DFT results

With PBEsol, we obtain for NiTi3Si4 (Pm) (+2% biaxial strain in the (001) plane) a density of states within about 0.2 eV of the Fermi energy of 0.497 states/eV per atom, an E_strain of 4.164 meV atom⁻¹ and an average in-plane stress (tensile positive) of 2.478 GPa.
With PBE, we obtain for NiCoGeSi (P21/m) (+1.5% uniaxial strain along [001]) a density of states within about 0.2 eV of the Fermi energy of 0.420 states/eV per atom.
With PBEsol, we obtain for AlCoIrW (P4mm) a density of states within about 0.2 eV of the Fermi energy of 0.418 states/eV per atom, an average band velocity magnitude at EF of 4.486 10⁵ m/s, a direction-averaged ωp of 4.531 eV, an intraband plasma energy for polarisation parallel to the basal plane of 4.591 eV, an intraband plasma energy for polarisation parallel to the c axis of 4.409 eV and a ρ0λ averaged over transport directions of 14.57 10⁻¹⁶ Ω m².
With PBE, we obtain for AlTa (P4/mmm) (+1% uniaxial strain along [001]) (remark: doubtful) a density of states within about 0.2 eV of the Fermi energy of 0.352 states/eV per atom.
With PBEsol, we obtain for Sn2Mn3V3 (P-6m2) (+0.8% biaxial strain in the (0001) plane) a density of states within about 0.2 eV of the Fermi energy of 0.886 states/eV per atom, a near-EF spin polarization of 19.40 %, a maximum spin magnetic moment on a single atom of 1.381 μB, an E_strain of 0.984 meV atom⁻¹ and an average in-plane stress (tensile positive) of 1.280 GPa.
With r2SCAN, we obtain for VZrHfN3 (P3m1) (+2.25% shear strain between [11-20] and [0001]) (remark: doubtful) a density of states within about 0.2 eV of the Fermi energy of 0.491 states/eV per atom, an E_strain of 3.269 meV atom⁻¹ and a shear stress τ of 4.311 GPa.
Calculations on rutile WO2 with PBEsol yield a density of states within about 0.2 eV of the Fermi energy of 0.259 states/eV per atom.
Calculations on hexagonal RuZrP with revPBE yield a density of states within about 0.2 eV of the Fermi energy of 0.643 states/eV per atom.
With vdW-DF-cx, we obtain for CuO (P42/mmc) (+3% biaxial strain in the (001) plane, other dimensions held) a density of states within about 0.2 eV of the Fermi energy of 0.540 states/eV per atom, an average band velocity magnitude at EF of 3.071 10⁵ m/s, an E_strain of 15.65 meV atom⁻¹ and an average in-plane stress (tensile positive) of 7.523 GPa.
Calculations on TiZrHfS6 (P3m1) with r2SCAN yield a density of states within about 0.2 eV of the Fermi energy of 0.256 states/eV per atom.
With AM05, we obtain for Ni3FeB2 (Fmm2) (+3% uniaxial strain along [010]) (remark: not the ground state) a density of states within about 0.2 eV of the Fermi energy of 0.807 states/eV per atom, a near-EF spin polarization of -29.87 % and a maximum spin magnetic moment on a single atom of 1.885 μB.
Calculations on TiIrSi2 (P21/m) (+1.5% uniaxial strain along [001]) with PBE yield a density of states within about 0.2 eV of the Fermi energy of 0.563 states/eV per atom.
With PBE, we obtain for Si4C (C2/m) (at 9 GPa) a density of states within about 0.2 eV of the Fermi energy of 0.086 states/eV per atom.
Calculations on Au4PbSiP2Bi2 (Amm2) with rSCAN yield a density of states within about 0.2 eV of the Fermi energy of 0.328 states/eV per atom.
Calculations on SnGeTe2 (Pmn21) with rev-vdW-DF2 (remark: doubtful) yield a density of states within about 0.2 eV of the Fermi energy of 0.039 states/eV per atom.
In experiments on unstrained Co (P63/mmc), the ordered moment is 1.72 μB (for Co, 0 K, neutron diffraction). Calculations on hcp Co (+2% uniaxial strain along [0001]) with LDA yield a density of states within about 0.2 eV of the Fermi energy of 0.931 states/eV per atom, an average band velocity magnitude at EF of 3.550 10⁵ m/s, a near-EF spin polarization of -53.86 % and a maximum spin magnetic moment on a single atom of 1.539 μB.
Calculations on a freestanding sheet of ZrTe2 with revPBE yield a density of states within about 0.2 eV of the Fermi energy of 0.274 states/eV per atom.
Calculations on Ru2Cl3Br3 (Amm2) (+2% uniaxial strain along [100]) with r2SCAN+rVV10 yield a density of states within about 0.2 eV of the Fermi energy of 0.739 states/eV per atom.
Calculations on BiAg3 (Pm-3m) with LDA yield a density of states within about 0.2 eV of the Fermi energy of 0.294 states/eV per atom and an average band velocity magnitude at EF of 10.67 10⁵ m/s.
Calculations on NiTiGe2 (Pmn21) (-2.25% biaxial strain in the (001) plane, other dimensions held) with SCAN yield a density of states within about 0.2 eV of the Fermi energy of 0.356 states/eV per atom.
With PBEsol, we obtain for FeHI (P63/mmc) (remark: not the ground state) a density of states within about 0.2 eV of the Fermi energy of 0.900 states/eV per atom, a near-EF spin polarization of -77.44 % and a maximum spin magnetic moment on a single atom of 2.502 μB.
Calculations on Ni3Pd (P4/mmm) (-3.6% uniaxial strain along [110]) with revPBE yield a density of states within about 0.2 eV of the Fermi energy of 1.737 states/eV per atom, a near-EF spin polarization of -79.47 % and a maximum spin magnetic moment on a single atom of 0.744 μB.
With LDA (VWN), we obtain for NiTiSi4 (F222) (at 20 GPa) a density of states within about 0.2 eV of the Fermi energy of 0.540 states/eV per atom.
Calculations on NiRu2Pd3Si3 (Pm) with LDA yield a density of states within about 0.2 eV of the Fermi energy of 0.588 states/eV per atom.
Calculations on TiScLa2O6 (Fm-3m) with LDA yield a density of states within about 0.2 eV of the Fermi energy of 0.405 states/eV per atom.
With PBEsol+D3(BJ), we obtain for Al2Sn (Immm) (+1.6% biaxial strain in the (010) plane) a density of states within about 0.2 eV of the Fermi energy of 0.470 states/eV per atom and an average band velocity magnitude at EF of 13.66 10⁵ m/s.
Calculations on Pt4GeSi3 (Pm) with AM05 yield a density of states within about 0.2 eV of the Fermi energy of 0.245 states/eV per atom.
With r2SCAN, we obtain for Sn2CuAu (P-3m1) (+1.5% uniaxial strain along [1-100]) (remark: doubtful: the k-mesh, or the interpolation on it, may be too coarse) a density of states within about 0.2 eV of the Fermi energy of 0.320 states/eV per atom and an average band velocity magnitude at EF of 11.56 10⁵ m/s.
Calculations on NbTi2N3 (I4/mmm) (+0.75% biaxial strain in the (001) plane) with LDA yield a density of states within about 0.2 eV of the Fermi energy of 0.422 states/eV per atom, an E_strain of 2.467 meV atom⁻¹ and an average in-plane stress (tensile positive) of 5.663 GPa.
Calculations on MoP (P-6m2) (-1% biaxial strain in the (0001) plane) with PBE yield a density of states within about 0.2 eV of the Fermi energy of 0.379 states/eV per atom, an average band velocity magnitude at EF of 6.383 10⁵ m/s, an E_strain of 3.449 meV atom⁻¹ and an average in-plane stress (tensile positive) of -3.864 GPa.
With PBE, we obtain for NbRuAgAl (F-43m) a density of states within about 0.2 eV of the Fermi energy of 1.026 states/eV per atom and an average band velocity magnitude at EF of 2.434 10⁵ m/s.
Calculations on NbC (P-6m2) (on the lattice of NbN) with PBE yield a density of states within about 0.2 eV of the Fermi energy of 0.743 states/eV per atom and an average band velocity magnitude at EF of 3.987 10⁵ m/s.